DFT results

* K2TeBr6 (I4/m): r²SCAN conduction-band effective mass 0.64 mₑ
* AuPS₂ (Pm, No. 6): r2SCAN+rVV10 conduction-band effective mass 0.35 mₑ
* Ba₃ZrTi₂O₉ (Amm2, No. 38), P = 6 GPa: GGA-PBEsol conduction-band effective mass 0.59 mₑ
* P₂S₂Se (R3̄m, No. 166): HSE06+D3(BJ) conduction-band effective mass 0.16 mₑ